DFT results

* Y7ScO12 (Pm): r2SCAN (remark: doubtful: the cell and its end members may not have kept one structure) energy of mixing ΔE_mix (reference states: Sc2O3 and Y2O3, both in space group Pnma) 26.52 meV atom⁻¹